DFT results

NbTaSi2C4 in P3m1, No. 156, 1 + 1 superlattice by PBE => density of states N(E) averaged over approximately E_F ± 0.4 eV 0.365 states/eV per atom